When S on the Mo site at the coincidence interface between tetragonal MoSi₂(110) and N-terminated TaN(0001) in the WC structure (most stable site, one solute atom per 0.71 nm², matched at 4:9 surface cells, rotated by 0.1°, TaN strained by 2.8% and 2.5%) is calculated with r²SCAN (remark: an idealized interface, with no sites tried inside the TaN), the shortest S-Si distance from the solute is 2.15 Å, the shortest S-Mo distance from the solute is 2.35 Å, the shortest S-N distance from the solute is 2.39 Å, the Bader charge of the S solute is -1.05 e and the Voronoi volume of the S solute is 14.8 Å³.